Computed values

A Ga-for-In substitution in bixbyite In2O3 (Ia-3) (charge +1, spin 1/2, on the In site with 6 O at a mean 2.18 Å, about C1 symmetry, nucleus: In with 5 O at 2.09 to 2.19 Å, 2.54 Å from the atom with the most spin) was studied in DD-PBE0 on HSE06 geometries, where its indium-115 quadrupole coupling constant eQV_zz/h equals -152 MHz and its net spin within the atom's Voronoi cell equals -0.006 electrons.